Simulation summary

formula, symmetry, theory, result
orthorhombic MoOsC, Pnnm, r²SCAN, modulus of rigidity 235 GPa; Young modulus 582 GPa
tetragonal PbPrO, P4/nmm, r²SCAN, bulk modulus B0 65 GPa